{"formula": "Ta substituting for Al at the Σ5 (310)[001] symmetric tilt grain boundary in L12 Al3Sc", "case": "0.95 solute atoms per nm²", "xc": "RPBE", "remark": "not checked against measurements", "segregation energy from the same sort of site in bulk Al3Sc (negative if bound) (most stable site) [eV]": -1.33}